Boltzmann transport at a constant relaxation time (r²SCAN's bands fitted to HSE06's, with spin-orbit coupling) gives CuI (space group P4/nmm) (temperature: 300, bands: hse06, doping: 19) a Seebeck coefficient with 10¹⁹ electrons per cm³ at 300 K from the bands alone of -129 μV/K, a conductivity mass with 10¹⁹ electrons per cm³ at 300 K of 0.24 mₑ, a complexity factor with 10¹⁹ electrons per cm³ at 300 K of 0.9, a peak power factor with electrons at 300 K for 10 fs of 1.9 μW/(cm K²), a peak power factor with electrons at 300 K for 10 fs along the best axis of 2.0 μW/(cm K²) and a ratio of the best axis's peak power factor with electrons at 300 K to the worst axis's at that doping of 1.2.